Calculated properties

Measurements on unstrained NbN (phase not stated) find a band gap of 0 eV (a metal, no gap). WC-type NbN in P6̄m2 (strained +3.6% in shear between [112̄0] and [0001]) was studied in PBEsol, where its calculated band gap equals 0.00 eV.